amorphous In-Ga-Zn oxide (In:Ga:Zn = 1:2:1), O atom (bonded to 2 In and 1 Ga at 1.90 to 2.25 Å), defect-free, quenched sample 3 / r2SCAN with semicore states (remark: such values missed their lab check; a learned potential made the glass) / ¹⁷O quadrupolar coupling constant C_Q 4.81 MHz
splitting of surface-bound SiCl$_{3}$N(CH$_{3}$)$_{2}$ into surface-bound SiCl$_{2}$N(CH$_{3}$)$_{2}$ and one chlorine adatom on the silicon/titanium-terminated (131) face of C54 TiSi$_{2}$ (a-axis shortest, c-axis longest) / harmonic transition-state theory on RPBE//rev-vdW-DF2 (remark: the reactant is unbound in this method, so this means little) / log₁₀ of the forward rate constant k$_{f}$ (s⁻¹) at 200 °C 8.5 / log₁₀ of the forward rate constant k$_{f}$ (s⁻¹) at 300 °C 9.2 / log₁₀ of the forward rate constant k$_{f}$ (s⁻¹) at 400 °C 9.7
amorphous multicomponent oxide with In, Ga and Zn cations in a mole ratio of 4:1:1, O atom (bonded to 1 In, 1 Ga and 1 Zn; 3.13 Å from the defect) at interstitial H (charge +1; as a hydroxyl; nearest metals Ga at 2.4 Å, In at 2.7 Å, In at 2.7 Å, Ga at 2.9 Å and Ga at 3.1 Å) / r2SCAN meta-GGA (remark: not checked against measurements; a learned potential made the glass; without the cell's charged background, about 0.2 eV higher per unit of positive charge; with the core hole its sign may differ) / initial-state ΔBE(O 1s) vs. the O mean in the defect-free film 0.34 eV / initial-state chemical shift of the O 1s XPS binding energy from the same atom's defect-free value 0.05 eV
the aqueous reaction CH3C(O)OOH + Ge(SiH3)2(OSiH3)2 → CH3COOH + Ge(SiH3)(OSiH3)3, undissociated molecules at 1 mol/L in pure water, no explicit solvent / ωB97M-V/SMD//B3LYP-D4 (remark: checked against only a few measurements) / Gibbs free energy of reaction at 25 °C -459.9 kJ mol⁻¹ / reaction electronic energy -468.1 kJ mol⁻¹
a free-standing (100) film of 5 cation layers cut from monoclinic (P21/c) HfO2, bare / one-shot HSE06 on r2SCAN+rVV10 orbitals and geometries (remark: not checked against measurements; the k-mesh can miss a band edge) / ionization energy of the surface with the higher vacuum level 8.30 eV / ionisation potential referenced to the lower of the two faces' vacuum levels 8.04 eV / χ (face with higher E$_{vac}$) 2.87 eV / χ (surface with lower E$_{vac}$) 2.62 eV / theoretical energy gap (counting any surface states) 5.42 eV
amorphous InGaZnO4 (cooled at 3 K/ps), In atom (neighbours O at 2.08, 2.15, 2.19, 2.24 and 2.30 Å; nearest metal Zn at 3.08 Å; 2.65 Å from the defect) at interstitial H (charge +1; as a hydroxyl; nearest metals Zn at 2.4 Å, In at 2.6 Å, In at 2.7 Å, Zn at 2.9 Å and Zn at 3.0 Å) / r2SCAN meta-GGA (remark: such values missed their lab check, which had only other elements; a learned potential made the glass) / ¹¹⁵In quadrupolar coupling constant C_Q 201 MHz / asymmetry η$_{Q}$ of the quadrupole coupling tensor 0.81
gas-phase ion-pair formation e⁻ + nPrOH → C2H5⁻ + CH2OH⁺ + e⁻, parent molecule: 1-propanol / B2GP-PLYP-D3(BJ)//ωB97X-D3(BJ) (remark: not checked against measurements) / E$_{th}$ (thermochemical, 0 K) 11.38 eV
gas-phase dissociative electron attachment e⁻ + SeH(NHMe) → SeH⁻ + NHMe / r2SCAN-D4//ωB97X-D3(BJ) (remark: not checked against measurements) / E$_{th}$ (thermochemical, 0 K) -0.10 eV
gas-phase reaction GeF(OH)⁻ → GeF⁻ + OH / ωB97M-V//ωB97X-D3(BJ) (remark: not checked against measurements) / reaction energy for dissociation at 0 K 4.04 eV
an isolated pair of neutral Mn and Nb atoms, lowest electronic state found, positive if the Nb end is positive / scalar-relativistic r2SCAN / μ(R = 1.2 Å) 0.44 D / μ(R = 1.3 Å) 0.51 D / μ(R = 1.4 Å) 0.59 D / μ(R = 1.5 Å) 0.69 D / μ(R = 1.6 Å) 0.82 D / μ(R = 1.8 Å) 1.04 D
bare Ru(0001), C atom (in C4CrO4; bonded to O and Cr, and to Ru of the surface) of reacted Cr(CO)6 (split into C4CrO4 (on Ru) and 2 × CO (on Ru)), coverage 0.99 per nm² / r2SCAN ΔSCF on r2SCAN+rVV10 geometries (remark: not checked against measurements; other products may be lower) / carbon 1s binding energy plus the work function of the adsorbate-free surface, relative to the 1s binding energy of carbon bonded to oxygen and chromium in Cr(CO)$_{6}$ vapor -3.47 eV / initial-state part of the C 1s shift (relative to C bonded to O and Cr in gaseous Cr(CO)6, after adding the adsorbate-free surface's work function) -0.17 eV / final-state (screening) part of the C 1s shift (relative to C bonded to O and Cr in gaseous Cr(CO)6, after adding the adsorbate-free surface's work function) -3.30 eV
TaRuSi (space group Ima2), r2SCAN structure, axes c < a < b / r2SCAN meta-GGA / ρ₀λ product along a (constant mean free path approximation) 12.7 ×10⁻¹⁶ Ω m² / ρλ along the b axis at constant λ 47.1 ×10⁻¹⁶ Ω m² / (ρ₀λ)_c, constant mean free path 60.4 ×10⁻¹⁶ Ω m² / ρλ product (constant mean free path, from the direction-averaged conductivity) 25.8 ×10⁻¹⁶ Ω m²
Rh self-diffusion along the coincidence interface of Rh(111) with Al-terminated α-Al2O3(0001), matched at 3:1 surface cells, rotated by 30°, Al2O3 strained by -2.2% and -2.2% / RPBE (remark: the same calculation in r2SCAN missed its lab check; an idealized interface; the cell's two interfaces act on each other across the thin layer) / Rh vacancy formation energy 0.90 eV / Rh self-interstitial atom formation energy 2.76 eV
yttrium-doped wurtzite AlN (41.7% of cation sites), stress-free, one quasi-random Al28Y20N48 cell / DFT (PBEsol) / static dielectric constant in the c-plane, strain-clamped 11.53 / static dielectric constant along c at fixed strain 15.23
dissociation of [Au(NH$_{3}$)$_{3}$(H$_{2}$O)]³⁺ into [Au(NH$_{3}$)$_{3}$(OH)]²⁺ and H⁺ in water / r2SCAN-D4/SMD//B3LYP-D4 with 12 explicit outer waters (remark: the same calculation in ωB97M-V/SMD missed its lab check; the method's mean absolute error on like measurements is 2.6 log units) / −log K$_{a}$ at 25 °C 0.1
amorphous Si3N4 with 4.3 NH2 and 4.3 NH per nm², reaction [CHO2]* + Mo(CO)6 → [CHO2]Mo(CO)5* + CO at a full inhibitor layer of HCOOH (bound by HCOOH + NH2* → CHO2* + NH3; 4.3 per nm²), 1.16 nm² cell, gas at 10 Pa / transition-state theory on ωB97M-V//r2SCAN+rVV10 (remark: not checked against measurements; an unconfirmed saddle; its edge-sharing tetrahedra may be unusually reactive; one patch of a glass that a learned potential made; the slab has a lower form; with estimated vibrations) / Arrhenius parameter E$_{a}$ for the rate constant from the adsorbed state at 250 °C 1.35 eV / log10 of the rate constant from the adsorbed state in s⁻¹ at 250 °C 0.0 / log10(k$_{rev}$/s⁻¹) at 250 °C 6.8 / log10 of the reaction probability per surface collision at 250 °C -11.6
(111) face of bare copper, ordered monolayer of the phosphonic acid C6H7O3P (R-PO(OH)2 → RPO3H* + ½ H2, R = phenyl), 4.55 molecules per nm², 2 per cell / r2SCAN+rVV10 on rev-vdW-DF2 geometries (remark: this kind of calculation missed its lab check; such changes were mostly too negative) / work function change upon coating -1.25 eV
CaSi (space group Cmcm), Si on Ca's site paired with one Ca vacancy / r2SCAN meta-GGA (remark: not checked against measurements; a lower path may exist; uses lower magnetic states in which it wasn't relaxed) / ΔV$_{m}$ along a 3.0 Å³ / harmonic transition state theory (hTST) attempt frequency for jumps along a 7.0 THz / absolute value of the saddle-point imaginary phonon frequency for diffusion along a 2.8 THz
4H-SiC, (H$_\text{i}$ + B$_\text{C}$) complex, 4H polytype, charge 0, on the C site with 4 Si at 1.89 Å, atom: Si with 3 C at 1.88 to 1.91 Å and 1 B at 1.94 Å, 1.9 Å from the defect / HSE06 ΔSCF on r2SCAN geometries (remark: such values missed their lab check; the frozen core may make Si's shifts 10 to 20% too large) / ΔE$_{B}$(Si 2p) relative to the same site in the perfect lattice -0.48 eV / Si 2p core-level shift with respect to the site-averaged pristine bulk value -0.46 eV
the gas-phase dissociative electron attachment e⁻ + SnMe(OMe)3 → Sn(OMe)3 + CH3⁻ / B2GP-PLYP-D3(BJ)//ωB97X-D3(BJ) (remark: not checked against measurements) / E$_{th}$ (thermochemical, 0 K) 2.86 eV
freestanding (100)-oriented rutile TiO$_{2}$ (P42/mnm) film 6 cation layers thick, 2×2 cell, with 3 HF taken up on each face per 54 Å² cell / r2SCAN+rVV10 (remark: not checked against measurements) / magnitude of the lateral cation–anion polar displacement at the film's mid-thickness 0.021 Å / mid-film cation–anion polar displacement (out-of-plane magnitude) 0.000 Å
low quartz (SiO$_{2}$), Ir$_\text{Si}$, charge -3, spin 1, about C1 symmetry, nucleus: O with 1 Si at 1.69 Å and 1 Ir at 1.91 Å, part of the defect, 1.91 Å from the atom with the most spin / r2SCAN on HSE06 geometries (remark: the ground state is unsure) / spin-up minus spin-down electron count in the atom's Voronoi cell 0.214 electrons
C in place of one W atom 4.6 Å below the W(100) surface, C relaxes off the site / RPBE on rescaled rev-vdW-DF2 geometries (remark: the same calculation in rev-vdW-DF2 missed its lab check on pure metals) / substitution energy of C for W (C referenced to gas-phase CH$_{4}$ minus 2 H$_{2}$, W to solid W) 4.39 eV
diamond cubic Si (space group Fd-3m), Ga on Si's site next to Ga on Si's site, in its lowest form at each charge / DD-r2SCAN (remark: the pair may not be bound) / V$_{rel}$ (q = -2, E$_{F}$ = VBM) 5.6 Å³ / relaxation volume ΔV$_{rel}$ of the -2 charge state, Fermi energy at the conduction band edge 11.0 Å³ / dΔE_f/dε for (001) in-plane biaxial strain (positive in tension), q = -2, ε$_{F}$ = 0 at the VBM -44 meV/% / strain derivative of the defect formation energy for uniaxial stress along [110] (tensile strain positive), charge state -2, E$_{F}$ at the VBM, minimum over defect orientations -21 meV/% / maximum strain derivative of the defect formation energy over orientations, uniaxial tension along [110], charge state -2, Fermi level at the VBM -20 meV/%
calcium-doped wurtzite ZnO (25% of cation sites), (0001) film at -1% biaxial strain, one quasi-random Zn36Ca12O48 cell, single domain / r2SCAN+rVV10 (remark: this method missed its lab check) / effective thin-film piezoelectric coefficient d$_{33}$,f (substrate-clamped, along the surface normal) 11.52 pm/V
CuCl2(001), ligand transfer Cl* + H(Me2amd) → Me2amd* + HCl (Me2amd = N,N'-dimethylacetamidinate), which hands Me2amd to a top Cu atom (originally bonded to 4 Cl), 1.67 nm² cell / r2SCAN+rVV10 (remark: a lower magnetic state may exist; a surface atom is also pulled from its site; its electronic state is in doubt; the product has a lower form) / r(N–Cu) for the newly formed bond, product 1.96 Å
a-WO$_{3}$ with 4.1 OH/nm² (W native oxide model), reaction Hf(OtBu)4 → Hf(OtBu)3* + OtBu* (Hf(OtBu)4 = tetrakis(tert-butoxo)hafnium), 1.46 nm² cell / ωB97M-V//r2SCAN+rVV10 (remark: r2SCAN+rVV10 missed its lab check on barriers; a higher saddle may lie on the way; one patch of a glass that a learned potential made) / E$_{a}$ from the adsorbed state 0.20 eV / transition-state level, with the zero of energy at the separated reactants -1.34 eV
gas-phase dissociative ionization e⁻ + nPrOH → CH2CH2OH⁺ (rearranged) + CH3 + 2 e⁻, parent molecule: 1-propanol / CCSD(T)//ωB97X-D3(BJ) / E$_{th}$ (thermochemical, 0 K) 10.20 eV
amorphous ScSi, melt-quenched, atoms at rest / LDA + Kubo-Greenwood on PBEsol geometries (remark: the same calculation in r2SCAN missed its lab check on glasses; a learned potential made the glass) / ρ$_{0}$ 226 μΩ·cm
gas-phase abstraction SiH(N(CH3)2)3 + OH → Si(N(CH3)2)3 + H2O / PBE0-D3(BJ)//ωB97X-D3(BJ) (remark: the same calculation in ωB97M-V missed its lab check on activation energies) / ΔH‡(298 K) relative to separated reactants on the doublet surface -24.9 kJ mol⁻¹
amorphous SiO2 with one OH group to six Si (modelled as Si36O75H6), reaction Si-O + HF → Si-F + H-O of one molecule with one Si-O bond, at one 1.61 Å bond picked for a low transition state, with the attacked Si bonded to 4 O, and the leaving O to 2 Si at an angle of 130° to the bond / PBE0-D3(BJ) on r2SCAN+rVV10 geometries (remark: the same calculation in r2SCAN+rVV10 missed its lab check on reaction energies; the glass is a bond-switching model; the attacked bond doesn't fully break) / energy of reaction from the separated gas molecule and glass, negative when energetically favored 0.31 eV
Mo (space group Im$\bar{3}$m, #229), B$_\text{i}$ migration, at the highest saddle for diffusion in three dimensions, B next to 4 Mo / r2SCAN meta-GGA / shortest B-Mo interatomic distance 2.05 Å / distance from B to the nearest ideal Mo lattice site 1.76 Å / B jump distance 1.58 Å